Calculated properties

rhombohedral manganese(II) titanate (MnTiO3) (R3c), (11-20) surface by r2SCAN+U+rVV10 => χ (semilocal DFT) 3.34 eV, depth of the valence band maximum below the vacuum level in semilocal DFT 5.67 eV